Simulation summary

* Y₂B₃C₂ in Cmmm, (001) surface plane, half a plane of Y termination above B₃C₂: r2SCAN tensile surface stress averaged over directions 2.0 N/m
* CuScZrS4 in Imma, (101) surface, ending in half a plane of Zr over Cu: r2SCAN tensile surface stress averaged over directions -0.5 N/m
* L12 Pt₃Ag in Pm3̄m, (111) surface plane, Pt₃Ag termination above Pt₃Ag: r2SCAN tensile surface stress averaged over directions 3.8 N/m
* MoSi2-type Zr₂Pd, (103) surface plane, Zr₂Pd termination above Zr₂Pd: r2SCAN tensile surface stress averaged over directions 2.1 N/m
* ScCuAu in I4mm, (110) surface plane, ScCuAu termination above ScCuAu: r2SCAN tensile surface stress averaged over directions 1.8 N/m
* alpha-IrSn₄, (0001) surface plane, half a plane of Sn termination above Sn: r2SCAN tensile surface stress averaged over directions 0.9 N/m
* CeCoIn₅ in P4/mmm, (100) surface plane, half a plane of In termination above CeCoIn₂: r2SCAN tensile surface stress averaged over directions 0.8 N/m
* NiCu in P63/mmc, (10-11) surface, ending in half a plane of Cu over Ni: r2SCAN tensile surface stress averaged over directions 1.6 N/m
* Zr2Al3C4 in P63/mmc, (10-10) surface, ending in Al2C (out of Al4C4) over AlC2 (out of Zr2AlC2), 2 Zr (out of Zr2AlC2), Al2C3 (out of Al4C4) and Zr2AlC2: r2SCAN tensile surface stress averaged over directions 1.7 N/m
* BaPtP in P2₁3, (100) surface plane, BaPt termination above P: r2SCAN tensile surface stress averaged over directions 0.5 N/m
* LaRu2Si2 in I4/mmm, (101) surface, ending in half a plane of La over Ru: r2SCAN tensile surface stress averaged over directions 1.7 N/m
* Pb2HgCrO6 in P-1, (011) surface, ending in Pb (out of PbO) over O (out of PbO) and Hg: r2SCAN+rVV10 tensile surface stress averaged over directions 0.3 N/m
* Sr4Mg3Ag in P4/mmm, (100) surface, ending in half a plane of Sr over Mg3Ag: r2SCAN tensile surface stress averaged over directions 0.4 N/m
* Sr₂PdCuGa₄ in Amm2, (010) surface plane, Sr₂PdCuGa₄ termination above Sr₂PdCuGa₄: r2SCAN tensile surface stress averaged over directions 0.5 N/m
* Sc₄Se₃S in Cmmm, (201) surface plane, Sc termination above Sc₂Se₃S: r2SCAN tensile surface stress averaged over directions 2.5 N/m
* In6SbO12 in R-3, (14-50) surface, ending in 2 O over In6SbO8: r2SCAN tensile surface stress averaged over directions 1.5 N/m
* Sc₅WRu₆ in Cmmm, (100) surface plane, Sc₅WRu₆ termination above Sc₅WRu₆: r2SCAN tensile surface stress averaged over directions 1.8 N/m
* Y₂PTe in P6₃/mmc, (0001) surface plane, half a plane of Te termination above Y: r2SCAN+rVV10 tensile surface stress averaged over directions 0.4 N/m
* YMoC₂ in Pnma, (101) surface plane, Y termination above C and Y: r2SCAN tensile surface stress averaged over directions -3.3 N/m
* rock-salt SrSe in Fm-3m, (110) surface, ending in half a plane of SrSe over SrSe: r2SCAN+rVV10 tensile surface stress averaged over directions 0.4 N/m
* La₂AlSb₄ in P4̄m2, (100) surface plane, half a plane of LaSb₂ termination above LaAlSb₂: r2SCAN+rVV10 tensile surface stress averaged over directions 1.1 N/m
* VCoB3 in Cmcm, (001) surface, ending in VCoB3 over VCoB3: r2SCAN tensile surface stress averaged over directions 3.8 N/m
* antiperovskite Fe₃NiN, (111) surface plane, half a plane of N termination above Fe₃Ni: r2SCAN tensile surface stress averaged over directions 2.2 N/m
* K3Mn2O8 in R-3m, (01-12) surface, ending in O over K: r2SCAN tensile surface stress averaged over directions 0.5 N/m